Computed values

r2SCAN+U+rVV10 gives RbTl2MoBr8 (P2/m) a maximum spin moment within an atomic sphere of 2.15 Bohr magnetons.

r²SCAN predicts that cubic BiCoSc (F-43m, #216) has a maximum spin moment within an atomic sphere of 1.11 Bohr magnetons.

r2SCAN+rVV10 predicts that orthorhombic FeRb2Se3 (Cmcm, #63) has a maximum spin moment within an atomic sphere of 3.41 Bohr magnetons.

r2SCAN+rVV10 gives CrPSe4 (C2/m) a maximum spin moment within an atomic sphere of 2.87 Bohr magnetons.

r²SCAN gives orthorhombic Co5YP3 (Pnma, #62) a maximum spin moment within an atomic sphere of 1.42 Bohr magnetons and a min E(other magnetic orders) − min E(altermagnetic orders) of -0.8 meV per magnetic atom.

r2SCAN+rVV10 predicts that monoclinic Zr2UK2Te6 (C2/m, #12) has a maximum spin moment within an atomic sphere of 2.58 Bohr magnetons.

r²SCAN predicts that Ti7Zn2In3 (Fmmm) has a maximum spin moment within an atomic sphere of 0.99 Bohr magnetons.

r²SCAN gives tetragonal Nb5Ti2 (I4/mmm, #139) a maximum spin moment within an atomic sphere of 0.71 Bohr magnetons.

r²SCAN predicts that cubic AuV3N (Pm-3m, #221) has a maximum spin moment within an atomic sphere of 1.11 Bohr magnetons.

r2SCAN+U gives triclinic V2InO6 (P-1, #2) a maximum spin moment within an atomic sphere of 0.70 Bohr magnetons.

r²SCAN gives Fe2IrCu (Cmmm) a maximum spin moment within an atomic sphere of 3.14 Bohr magnetons and a min E(other magnetic orders) − min E(altermagnetic orders) of -261 meV per magnetic atom.

r2SCAN+U predicts that orthorhombic Co2TlRb2F7 (Imm2, #44) has a maximum spin moment within an atomic sphere of 2.63 Bohr magnetons and a min E(other magnetic orders) − min E(altermagnetic orders) of -29 meV per magnetic atom.

r²SCAN predicts that Zr2FeH5 (P4/ncc) has a maximum spin moment within an atomic sphere of 1.64 Bohr magnetons, a mean spin-splitting energy over the uppermost 1 eV of the occupied bands of 0.026 eV, an average spin splitting within 1 eV above the conduction band minimum of 0.047 eV, a highest degree of spin polarisation of an electric current of 0.0 % and a min E(other magnetic orders) − min E(altermagnetic orders) of 44 meV per magnetic atom.

r2SCAN+U gives tetragonal ZnMnSe2O8 (I-4m2, #119) a maximum spin moment within an atomic sphere of 4.33 Bohr magnetons.

r²SCAN gives tetragonal NiFeLaP2 (I-4m2, #119) a maximum spin moment within an atomic sphere of 2.27 Bohr magnetons.

r²SCAN gives tetragonal NbLaSi (I4/mmm, #139) a maximum spin moment within an atomic sphere of 0.08 Bohr magnetons.